Simulation summary

crystal, space group, system, functional, N(E) within ~0.4 eV of EF [states/eV per atom]
ordered Hf₀.₅Zr₀.₅Se₂, #166, "neutral V_Zr, 24-atom supercell", DFT (PBE), 0.187
NiCo₂Si₆, #12, "Sn_Si (next to 4 Co), 1 of 24 replaced", DFT (PBEsol), 0.241